rVV10 run on calcium mercury iodide Ca2HgI4 [R-3m] finished: lowest optical phonon at the zone centre (negative if imaginary) = 18.90 cm⁻¹
PBEsol run on intermetallic Ta3Nb4Co6 [R-3m] finished: lowest optical phonon at the zone centre (negative if imaginary) = 82.34 cm⁻¹
MACE-MPA-0 (machine-learned potential) run on potassium zirconium telluride KZrTe2 [R3m] finished: lowest optical phonon at the zone centre (negative if imaginary) = 88.98 cm⁻¹
PBEsol run on intermetallic W2Pt3Pd [Pmm2] finished: lowest optical phonon at the zone centre (negative if imaginary) = 79.55 cm⁻¹
r2SCAN run on Fe2CoPtB2 [Fmm2] (remark: doubtful) finished: lowest optical phonon at the zone centre (negative if imaginary) = 15.91 cm⁻¹
MACE-MPA-0 (machine-learned potential) run on intermetallic SrPdAl3 [I4mm] finished: lowest optical phonon at the zone centre (negative if imaginary) = 101.4 cm⁻¹
PBEsol run on sodium thallium chromium chloride NaTl2CrCl6 [P-3m1] finished: lowest optical phonon at the zone centre (negative if imaginary) = 10.76 cm⁻¹
r2SCAN run on intermetallic Ag3ZnAl6 [P-3m1] finished: lowest optical phonon at the zone centre (negative if imaginary) = 28.37 cm⁻¹
PBEsol run on Cu4Zn3Al2 [P-3m1] finished: lowest optical phonon at the zone centre (negative if imaginary) = 65.40 cm⁻¹
SevenNet-l3i5 (machine-learned potential) run on K2CdSnS4 [I-42m] finished: lowest optical phonon at the zone centre (negative if imaginary) = 50.75 cm⁻¹
SevenNet-l3i5 (machine-learned potential) run on intermetallic Y4Ag [I4/mmm] finished: lowest optical phonon at the zone centre (negative if imaginary) = 50.64 cm⁻¹
PET-OMat-S (machine-learned potential) run on ytterbium silicide Yb5Si3 [P6_3/mcm] finished: lowest optical phonon at the zone centre (negative if imaginary) = 20.62 cm⁻¹
EAM (force field) run on Ta2W3Mo2 [R-3m] finished: lowest optical phonon at the zone centre (negative if imaginary) = 120.6 cm⁻¹
PBEsol run on cobalt nickel zinc germanide CoNiZnGe [F-43m] finished: lowest optical phonon at the zone centre (negative if imaginary) = 165.6 cm⁻¹
PET-OMat-S (machine-learned potential) run on scandium iron arsenide ScFe4As2 [P4_2/mnm] finished: lowest optical phonon at the zone centre (negative if imaginary) = 109.6 cm⁻¹
PET-MAD-S 1.6 (machine-learned potential) run on zirconium zinc antimonide Zr4ZnSb [P4/mcc] finished: lowest optical phonon at the zone centre (negative if imaginary) = 66.14 cm⁻¹
PBEsol run on intermetallic NbVMn2 [P4/mmm] finished: lowest optical phonon at the zone centre (negative if imaginary) = 138.4 cm⁻¹
PBEsol run on HfTi3C2As2 [P3m1] finished: lowest optical phonon at the zone centre (negative if imaginary) = 101.8 cm⁻¹
MEAM (force field) run on intermetallic VNi8 [I4/mmm] finished: lowest optical phonon at the zone centre (negative if imaginary) = 159.0 cm⁻¹
PBEsol run on intermetallic Pt2Au3Ag2 [C2/m] finished: lowest optical phonon at the zone centre (negative if imaginary) = 57.33 cm⁻¹
SevenNet-0 (machine-learned potential) run on cesium potassium cadmium phosphide Cs2K2CdP2 [R-3m] finished: lowest optical phonon at the zone centre (negative if imaginary) = 34.45 cm⁻¹
PET-OMat-S (machine-learned potential) run on Ba3Pd2Zn4 [C2/m] finished: lowest optical phonon at the zone centre (negative if imaginary) = 40.59 cm⁻¹
SevenNet-0 (machine-learned potential) run on intermetallic Co2Ni2Cu3 [R-3m] finished: lowest optical phonon at the zone centre (negative if imaginary) = 44.75 cm⁻¹
PET-OMAD-S (machine-learned potential) run on Zr4TiIn3 [I4/mmm] finished: lowest optical phonon at the zone centre (negative if imaginary) = 94.70 cm⁻¹